Calculated properties

Calculations on the MoCl3 adsorbate on a Mo/Si-terminated (110) slab of tetragonal MoSi2 with rev-vdW-DF2 (remark: this method missed its lab check on binding energies) yield a free energy of adsorption with harmonic vibrational contributions at 200 °C and 10 Pa of -3.37 eV, a free energy of adsorption with harmonic vibrational contributions at 300 °C and 10 Pa of -3.08 eV and a free energy of adsorption with harmonic vibrational contributions at 400 °C and 10 Pa of -2.80 eV.
With DD-PBE0 on HSE06 geometries, we obtain for the As-Pt pair (As_Si–Pt_Si) in diamond cubic elemental silicon (charge 0, spin 1/2, about Cs symmetry, nucleus: Pt with 3 Si at 2.31 to 2.33 Å and 1 As at 2.43 Å, part of the defect and with the most spin) a N↑ − N↓ in the atom's Voronoi cell of 0.221 electrons.
With rev-vdW-DF2, we obtain for AlCpI adsorbed on Al/Sc-terminated Al3Sc(111) an intramolecular Al–I bond length of the adsorbed species of 3.01 angstrom.
Calculations on a Re-on-Ge substitution in zincblende GeSi [F-43m, #216] (ordered structure, -1 charge state) with PBEsol (partly with r²SCAN force constants) + T-matrix (remark: not checked against measurements; the real, disordered material conducts heat much less well) yield a resonant frequency of phonon–defect scattering of 2.0 THz.
With HSE06+rVV10 on r²SCAN+rVV10 geometries, we obtain for one K atom on unsupported perfect graphene (remark: not checked against measurements; assumes that the spin changes freely) a through-plane migration barrier across the sheet from the landing site of 16.91 eV.
With transition-state theory on r²SCAN+rVV10, we obtain for bis(dimethylamino)dimethylsilane adsorbed on methylated amorphous SiO2 with 2.8 Si-CH3/nm² and 1.4 OH/nm² (model of SiOCH) (1.45 nm² supercell, gas pressure 10 Pa) (remark: not checked against measurements; one patch of a glass that a learned potential made; the slab may have a lower form) a lg θ_eq for molecular adsorption at 250 °C, with no reactions considered of -6.1.
Calculations on the gas-phase dissociative ionization e⁻ + Si(NMe2)(OMe) → Si(NMe2)⁺ + OCH3 + 2 e⁻ with ωB97M-V//ωB97X-D3(BJ) (remark: not checked against measurements) yield a thermodynamic threshold (T = 0 K) of 10.84 eV.
With PBE0-D3(BJ)//ωB97X-D3(BJ), we obtain for gaseous TiI⁺ (triplet, cation of: titanium monoiodide) (remark: the singlet is spin-contaminated, so the true gap is probably about twice this) a singlet–triplet electronic energy gap (E_S − E_T) of 0.45 eV.
Calculations on an O atom (bonded to 3 In; 3.71 Å from the defect) at an O vacancy (charge +2; the missing O was bonded to 3 In and 1 Zn; nearest metals Zn at 2.5 Å, In at 2.6 Å, In at 2.7 Å, In at 2.7 Å and In at 3.0 Å) in amorphous indium-zinc oxide (5:1 In:Zn) with HSE06 on r²SCAN geometries (remark: such values missed their lab check; a learned potential made the glass) yield a C_Q(¹⁷O) of 6.46 MHz.
With RPBE//rev-vdW-DF2, we obtain for AlBrI2_ads → AlBrI_ads + I_ads on aluminum-terminated Al3Ti(110) an activation barrier relative to the adsorbed reactant of 0.02 eV and an E_a,app (from the gas-phase reactant) of -1.31 eV.
Calculations on interstitial O in a stack of amorphous ZrO2 between TiN(001) electrodes (3.2 Å inside the electrode from interface 1, 8.6×10¹³ per cm²) with PBEsol (remark: one site in one model) yield a Bader effective charge of the O atom (negative = electrons gained) of -1.10 e.
With HSE06, we obtain for a Zn monovacancy in zincblende zinc(II) sulfide (ground-state configuration in each charge state) (remark: not checked against measurements) a formation energy change ΔE_form at the VBM for defect charge -2 and a -1.5% hydrostatic change in cell volume of -62 meV, a formation energy change ΔE_form at the VBM for defect charge -2 and a +1.5% hydrostatic change in cell volume of 44 meV, a ΔE_f at -2% biaxial strain in the (001) plane, lowest-energy defect orientation, q = -2, E_F = E_VBM of -197 meV, a ΔE_f at +2% biaxial strain in the (001) plane, lowest-energy defect orientation, q = -2, E_F = E_VBM of -155 meV, an E_form(ε = -1%) − E_form(ε = 0), uniaxial σ ∥ [110], q = -2, E_F = E_V, lowest-energy orientation of -102 meV and an E_form(ε = +1%) − E_form(ε = 0), uniaxial σ ∥ [110], q = -2, E_F = E_V, lowest-energy orientation of -38 meV.